DFT results

Calculations on the (10-11) surface of La4Ga2Al (space group R-3m) (8.8 Å film) with DFT-HSE06 yield a density of electronic states g(E) within roughly 0.2 eV on either side of the Fermi level of 0.600 states/eV per atom.